Compound  Symmetry  System  Method  Remark  Result
Ti (titanium)  P6<sub>3</sub>/mmc, No. 194  freestanding 3.01 nm (0001) film, 13-layer slab  PBEsol on rescaled r²SCAN geometries  functionals differ widely on its moments  maximum atomic magnetic moment 0.10 Bohr magnetons; minimum local magnetic moment (negative if antiparallel to the largest) -0.02 Bohr magnetons; sum of local magnetic moments per 13-atom cell 0.16 Bohr magnetons
VAl<sub>3</sub> (vanadium trialuminide)  I4/mmm, No. 139  cleavage along the (101) plane, tI8 D0₂₂, Al/Al termination, cut between layers 0.85 Å apart  r²SCAN  r2SCAN probably overstates the clean faces' magnetism  maximum atomic moment m<sub>max</sub> at a rigid cleavage opening of 0.6 Å 0.36 Bohr magnetons; maximum atomic moment m<sub>max</sub> at a rigid cleavage opening of 0.8 Å 0.72 Bohr magnetons; maximum atomic moment m<sub>max</sub> at a rigid cleavage opening of 1.05 Å 1.05 Bohr magnetons; maximum atomic moment m<sub>max</sub> at a rigid cleavage opening of 1.4 Å 1.66 Bohr magnetons; maximum atomic moment m<sub>max</sub> at a rigid cleavage opening of 1.9 Å 1.78 Bohr magnetons; maximum atomic moment m<sub>max</sub> at a rigid cleavage opening of 2.6 Å 1.85 Bohr magnetons